With r2SCAN meta-GGA, we obtain for an In atom (with a share of the trapped electrons; neighbours O at 2.11, 2.27 and 2.28 Å; nearest metal In at 2.94 Å; 2.64 Å from the defect) at an O vacancy holding one H (charge -1; as H on metal; the missing O was bonded to 2 In and 2 Zn; nearest metals Zn at 1.7 Å, In at 2.2 Å, Zn at 2.3 Å, In at 2.6 Å and Zn at 3.7 Å) in amorphous phase of In-Ga-Zn-O with 3:1:1 cation stoichiometry (remark: a learned potential made the glass; it may ionize in a larger cell; metals trap two of the electrons, and in HSE06 such forms are almost never as stable as charge +1) a change in atomic-sphere s occupancy Δns (same atom, with the defect minus without) of 0.26. With ωB97M-V/SMD//B3LYP-D4 with 12 explicit outer waters, we obtain for the aqueous equilibrium [Ce(H2O)8]³⁺ + C2H6O2 ⇌ [Ce(C2H6O2)(H2O)6]³⁺ + 2 H2O (ligand, in any protonation state: ethylene glycol) (remark: this method missed its lab check; the method's mean absolute error on like measurements is 2.5 log units) a log10 of the association constant at 25 °C of 2.8 and a standard Gibbs free energy change for the reaction at 25 °C of -15.9 kJ/mol. With HSE06 on r2SCAN geometries, we obtain for an O atom (bonded to 2 Ga and 2 Zn; to 1 Ga and 2 Zn without the defect; 2.74 Å from the defect) at an O vacancy with one H 2.5 Å away (charge -1; as H on metal; the missing O was bonded to 1 Ga and 2 Zn; the metals nearest to the vacant site are Zn at 1.3 Å, Ga at 1.7 Å, Ga at 2.8 Å, Zn at 2.9 Å and Zn at 3.4 Å) in amorphous phase of In-Ga-Zn-O with 1:3:6 cation stoichiometry (remark: such values missed their lab check; a learned potential made the glass; metals trap two of the electrons, and in HSE06 such forms are almost never as stable as charge +1) a ¹⁷O NMR quadrupolar coupling parameter C_Q of -2.29 MHz. With binary-encounter-Bethe (BEB) theory on Hartree-Fock orbitals with an ωB97M-V threshold, we obtain for gaseous TeO2Cl2 (name: dichlorodioxotellurium) (remark: not checked against measurements) a rate coefficient for ionization by electron impact (Maxwell–Boltzmann distribution, k_BT_e = 2 eV) of 8e-17 m³/s, a rate coefficient for ionization by electron impact (Maxwell–Boltzmann distribution, k_BT_e = 3 eV) of 1e-15 m³/s, a rate coefficient for ionization by electron impact (Maxwell–Boltzmann distribution, k_BT_e = 5 eV) of 9.6e-15 m³/s and a rate coefficient for ionization by electron impact (Maxwell–Boltzmann distribution, k_BT_e = 10 eV) of 6.3e-14 m³/s. Calculations on a surface O atom (bonded to Ga, and to Ti of the adsorbate; 0.3 Å below the adsorbate-free surface's top heavy atom; one of 2 alike) beside the adsorbed product of the step O-H* + O-Ti(OiPr)3* → (O)2Ti(OiPr)2* + iPrOH (earlier: Ti(OiPr)4 binds at O-H and loses OiPr as iPrOH) on a-InGaZnO4 functionalized with OH at 6.9 groups/nm² (areal coverage of 0.86 per square nanometer) with r2SCAN on r2SCAN+rVV10 geometries (remark: one small patch, and a learned potential made the glass; the surface is metastable, as it has a lower form; the product may have lower forms) yield a Q_Bader of O (ground state) of -1.19 e and a Bader charge of O with the core hole (hole charge included) of -0.72 e. Calculations on Br atom transfer from adsorbed MoOBr4 to the Si-terminated Mo5Si3(110) surface, leaving MoOBr3* with r2SCAN+rVV10//rev-vdW-DF2 (remark: this method puts whole depositions too far uphill) yield a reaction energy with each species adsorbed separately of -1.28 eV. With r2SCAN meta-GGA, we obtain for interstitial K in rhombohedral LaAlO3 [R-3c] (in the lowest form on its migration path) (remark: rough, as the host's stress is far from linear; a rival form or path lies close; not checked against measurements) a lowest eigenvalue of the elastic dipole tensor in charge state +1, with the Fermi level at the VBM (positive for lattice expansion) of 27.1 eV, a P2 (principal elastic dipole components ordered P1 ≤ P2 ≤ P3, positive = expansive), q = +1, EF = E_VBM of 29.5 eV and a highest elastic dipole principal value for the defect with charge +1, Fermi level at the top of the valence band (expansion positive) of 43.3 eV. Calculations on a single rhodium adatom at a close-packed step of Ag(100) with r2SCAN+rVV10 (remark: the adatom is metastable, as it's lower once it enters or rearranges the surface) yield an adatom energy at the step bottom relative to the terrace of -0.478 eV. Calculations on Be-site B in wurtzite BeO (defect charge -1, B relaxes away from the ideal site) with HSE06 (partly with r2SCAN force constants) + T-matrix (remark: not checked against measurements; the defect's scattering is probably a little low; a charged defect's resonance can depend on the cell's size) yield a ν_res, lowest resonant scattering frequency of phonons, sharp or broad, from phase shifts of 5.4 THz. Calculations on a surface O atom (bonded to Ir, and to Nb of the adsorbate; 0.7 Å above the adsorbate-free surface's top heavy atom) beside intact adsorbed NbCl5 on Ir(111) surface with a 1/4 ML (2×2) oxygen overlayer in fcc hollow sites (areal coverage of 0.98 per square nanometer) with r2SCAN on r2SCAN+rVV10 geometries (remark: partly dissociated, with a bond stretched by over 18%; at best metastable, as a reacted form is lower; a bond of the surface opens) yield a Q_Bader of O (ground state) of -0.95 e and a Bader charge of O with the core hole (hole charge included) of -0.66 e. With r2SCAN molecular dynamics, we obtain for the recoil ejection of Rh from the surface of bare Rh(111) slab (0 K, 0.75 nm² cell, outermost Rh kicked outward along the normal, 9 Rh-Rh bonds to the surface) (remark: this method missed its lab check on differences between elements' cohesive energies; from the kinematics of one elastic head-on hit from behind, so not a sputtering threshold) a minimum He ion energy needed to transfer the threshold recoil energy of 49.8 eV, a minimum Ne ion energy needed to transfer the threshold recoil energy of 13.1 eV, a minimum Ar ion energy needed to transfer the threshold recoil energy of 8.91 eV, a minimum Kr ion energy needed to transfer the threshold recoil energy of 7.25 eV, a minimum Xe ion energy needed to transfer the threshold recoil energy of 7.28 eV and an electron energy Ee required to produce the threshold recoil in a head-on elastic collision of 267 keV. With DD-PBE0 on HSE06 geometries, we obtain for a defect pair of Hf-site Ga and a H interstitial in ordered Hf0.5Zr0.5O2 [Pc, monoclinic] (polar orthorhombic phase, Hf and Zr in alternate (001) planes, charge +1, spin 1/2, about C1 symmetry, nucleus: Hf with 7 O at 2.02 to 2.23 Å, 2.02 Å from the atom with the most spin) (remark: a lower, rearranged state exists; the isotropic part lacks core polarization) a ¹⁷⁷Hf isotropic hyperfine parameter a_iso of -24.5 MHz and a ¹⁷⁷Hf anisotropic hyperfine parameter b (A∥ = a + 2b) of 0.60 MHz. Calculations on a cluster of 4 Sn atoms on a 4H-SiC(0001) surface whose top-layer Si atoms are each terminated by a single H (unreacted with the surface) with r2SCAN+rVV10 (remark: this method missed its lab check) yield a heaped or upright form energy, taken relative to the flat-lying form of 0.23 eV. Calculations on the band of the C-C stretch of CH2 bonded to C and Si (mixed with the rock of CH3 bonded to C; wag of CH2 bonded to C and Si; the higher in wavenumber of 2 such; one mode per cell) at the reacting site after the step Si-H* + Si(nPr)Cl3 → Si-Si(nPr)Cl2* + HCl on dimerized Si(100) slab (2×1 reconstruction, one terminal H per dimer atom) (A_cell = 1.2 nm²) with DFT (PBEsol) (remark: the product may have lower forms) yield a bond length averaged over the stretching bonds of 1.527 Å. With optB88-vdW//PBE0-D3(BJ), we obtain for the gas-phase reaction Ir2Cl6 → 2 IrCl3 (remark: not checked against measurements; an entropy counts only the lowest spin's states; a ground state's spin is unsure) a heat of dissociation at 298 K of 247.4 kJ/mol. Calculations on O-deficient, Be-doped monoclinic Hf0.5Zr0.5O2 (P21/c), 3.12% of cation sites holding Be and 1.56% of O sites empty for charge neutrality (in-plane lattice fixed to the polar phase's (111) plane at -2% biaxial strain, most stable orientation of this phase, one Zr16Hf15BeO63 special quasirandom structure) with DFT (PBEsol) (remark: not checked against measurements; the monoclinic phase is strongly distorted) yield a ΔE relative to the polar Pca2_1 film of -6.0 meV per formula unit. Calculations on SiHCl3* → SiHCl2* + Cl* on CsCl-type RuSi(110), Ru/Si termination, 16.5 Ru per nm² precoverage (lateral cell area: 0.97 nm²) with harmonic transition-state theory on RPBE//rev-vdW-DF2 (remark: the program warned about an electronic state; an adsorbed state may be short-lived; it may split as it lands; the saddle is mainly another motion than the bond's breaking; further bonds break past the saddle; the reactant is unbound in this method, so this means little) yield a log10(kf/s⁻¹) at 200 °C of 10.5, a log10(kf/s⁻¹) at 300 °C of 10.9 and a log10(kf/s⁻¹) at 400 °C of 11.1. With DD-PBE0 on HSE06 geometries, we obtain for a defect pair of In-site Sn and an O interstitial in bixbyite In2O3 [Ia-3, cubic] (charge 0, spin 1/2, on the In site with 6 O at a mean 2.19 Å, about C1 symmetry, nucleus: O with 4 In at 2.08 to 2.25 Å, 2.52 Å from the atom with the most spin) (remark: this charge is never the stable one) a ¹⁷O isotropic hyperfine coupling constant of -6.43 MHz, an axial component of the ¹⁷O hyperfine tensor, (A∥ − A_iso)/2 of -4.91 MHz, a ¹⁷O quadrupole coupling constant of 1.19 MHz and a site spin magnetisation (Voronoi-cell integration) of 0.025 electrons. Calculations on polar orthorhombic (Pca21) HfO2 with N on 3.12% of the anion sites and compensating vacancies on 1.56% of the O sites ((111) film, -2% biaxial, Hf32O61N2 cell, coherent reversal (tetragonal pathway)) with r2SCAN meta-GGA (remark: not checked against measurements; the tetragonal structure is distorted) yield a ΔEsw (switching barrier) of 57.9 meV per formula unit, a total energy change on polarization reversal with the dopant configuration frozen of 28.5 meV per formula unit and a half of the polarisation reversal 2P_s along the c-axis of 51.2 μC/cm2. Calculations on one H atom on free-standing monolayer h-BN with a Stone-Wales defect (the relaxed defect's two sides differ, and one is called the upper, at its deepest site) with HSE06-D3(BJ) on r2SCAN+rVV10 geometries (remark: bonds of the sheet break open; new bonds form within the sheet; the atom heals the defect) yield a total spin moment Ms of 1 μB and a computed band gap at Γ for a periodic sheet of 72 atoms of 1.27 eV. With r2SCAN meta-GGA, we obtain for an interstitial Ir solute atom in hydrogenated amorphous silicon carbonitride SiCN:H (21% H) (q = 0 e, averaged over the simulation cells) (remark: the glass is a bond-switching model; charge or spin leaves the guest in some cells) an Ir Bader charge, transition-state configuration of migration of -0.34 e, a saddle-point net spin moment for migration of 1 μB, a NN distance of Ir (migration transition state, TS) of 1.73 Å and an E_strain of the glass (transition state of migration) of 3.71 eV. With r2SCAN+rVV10, we obtain for the band of the Si-O stretch of O bonded to Hf and Si (mixed with the Hf-O stretch of O bonded to Hf and Si; one mode per cell) at the reacting site after the step O-H* + HfCl4 → O-HfCl3* + HCl on Si0.5Ge0.5(100) with each dimer bearing OH at its Si end and H at its Ge end, on alternating sides from dimer to dimer along the row (A_cell = 1.2 nm²) (remark: not checked against measurements; one random arrangement of the alloy; the product may have lower forms) an IIR per cell (E ⊥ surface) of 300 km/mol. With r2SCAN meta-GGA, we obtain for an O atom (bonded to 1 In, 1 Ga and 1 Zn; 2.95 Å from the defect) at an O vacancy holding one H (charge -1; as H on metal; the missing O was bonded to 2 In, 1 Ga and 1 Zn; nearest metals In at 2.0 Å, In at 2.2 Å, Zn at 2.5 Å, Ga at 3.0 Å and Zn at 3.1 Å) in amorphous phase of In-Ga-Zn-O with 2:1:3 cation stoichiometry (remark: not checked against measurements; a learned potential made the glass; metals trap two of the electrons, and in HSE06 such forms are almost never as stable as charge +1; without the cell's charged background, about 0.2 eV higher per unit of positive charge; with the core hole its sign may differ) an O 1s BE shift (initial state only) vs. mean O BE of the defect-free film of -0.28 eV and an O 1s binding energy shift without final-state effects, relative to the same atom in the absence of the defect of -0.14 eV. With binary-encounter-Bethe (BEB) theory on G0W0 levels//ωB97X-D3(BJ), we obtain for gaseous SiI(OMe)3 (name: iodotrimethoxysilane) (remark: not checked against measurements) a rate coefficient for ionization by electron impact (Maxwell–Boltzmann distribution, k_BT_e = 2 eV) of 5.7e-16 m³/s, a rate coefficient for ionization by electron impact (Maxwell–Boltzmann distribution, k_BT_e = 3 eV) of 4.6e-15 m³/s, a rate coefficient for ionization by electron impact (Maxwell–Boltzmann distribution, k_BT_e = 5 eV) of 3e-14 m³/s and a rate coefficient for ionization by electron impact (Maxwell–Boltzmann distribution, k_BT_e = 10 eV) of 1.5e-13 m³/s.